Calculated properties

When Ga on Si's site next to interstitial H in α-quartz SiO2 (P3221) (charge +1, spin 1/2, about C1 symmetry, nucleus: O with 2 Si at 1.58 to 1.64 Å, 2.56 Å from the atom with the most spin) is calculated with HSE06 (remark: HSE06, which gave the structure, may spread the hole too far), the principal ¹⁷O hyperfine value (smallest in size) is 8.00 MHz, the principal ¹⁷O hyperfine value (middle in size) is 8.28 MHz, the principal ¹⁷O hyperfine value (largest in size) is -24.9 MHz and the core-polarization part of the isotropic ¹⁷O hyperfine coupling is 9.01 MHz.

We ran HSE06 on a substitutional N impurity at the O site adjacent to a substitutional N impurity at the O site in monoclinic hafnium(IV) oxide (charge +2, spin 1, on the O site with 3 Hf at a mean 2.08 Å and the O site with 3 Hf at a mean 2.08 Å, about C1 symmetry, nucleus: O with 4 Hf at 2.12 to 2.33 Å, 2.85 Å from the atom with the most spin) and found that its principal ¹⁷O hyperfine value (smallest in size) is -0.52 MHz, its principal ¹⁷O hyperfine value (middle in size) is -0.85 MHz, its principal ¹⁷O hyperfine value (largest in size) is -4.09 MHz and its core-polarization part of the isotropic ¹⁷O hyperfine coupling is 0.77 MHz.

We ran HSE06 on Ge on Al's site next to interstitial H in α-Al2O3 (R-3c) (charge -1, spin 1/2, about C3 symmetry, nucleus: O with 3 Al at 1.80 to 1.90 Å, 2.46 Å from the atom with the most spin, mean of 3 alike) and found that its principal ¹⁷O hyperfine value (smallest in size) is -40.1 MHz, its principal ¹⁷O hyperfine value (middle in size) is -40.2 MHz, its principal ¹⁷O hyperfine value (largest in size) is -70.7 MHz and its core-polarization part of the isotropic ¹⁷O hyperfine coupling is 7.57 MHz.